Computed values

Mn3Ni3SbAs2 (P3m1)
functional: r2SCAN
formation energy: -0.39 eV/atom

cubic beryllium chloride (Ia-3d, cubic)
functional: r2SCAN
formation energy: -1.54 eV/atom
observed: BeCl2 (phase not stated): formation enthalpy = -468.6 kJ/mol, or -1.619 eV/atom (298 K)

tetragonal GdNb2Mo3H4 (P4/mmm, tetragonal)
functional: r2SCAN
formation energy: -0.26 eV/atom

NbSiAs (P4/nmm)
functional: r²SCAN+rVV10
formation energy: -0.67 eV/atom

trigonal LiCdBr3 (P3m1, trigonal)
functional: r²SCAN+D4
formation energy: -1.29 eV/atom

LiGe2N3 (Cmc21)
functional: r2SCAN
formation energy: -0.38 eV/atom

rhombohedral Li2HfN2 (R-3m, rhombohedral)
functional: r2SCAN
formation energy: -0.99 eV/atom

trigonal CoBeB (P3_212, trigonal)
functional: r2SCAN
formation energy: -0.13 eV/atom

TlLuS2 (P63/mmc)
functional: r²SCAN+rVV10
formation energy: -1.69 eV/atom

NiPt5Cu4 (P42)
functional: PBE
formation energy: -0.09 eV/atom

tetragonal ZnGa2SiN4 (I-4, tetragonal)
functional: HSEsol
formation energy: -0.79 eV/atom

monoclinic HgAl2Te2Cl4 (P2_1, monoclinic)
functional: r²SCAN+D4
formation energy: -1.16 eV/atom